{"compound": "adsorbate-free wurtzite-type ZnO(10-10)", "system": "surface Zn atom (bonded to 3 O, and to F of the adsorbate; level with the adsorbate-free surface's top heavy atom; Zn-O 1.89 to 2.02 Å, Zn-adsorbate F 2.07 Å) beside reacted HF (split into F (on Zn) and H (on O)), surface coverage 0.75 nm⁻²", "method": "HSE06 ΔSCF on r²SCAN+rVV10 geometries", "remark": "its lab check passed, but had no case like this; other products may be lower", "Zn 2p3/2 relative binding energy (substrate line set to zero) [eV]": 0.32}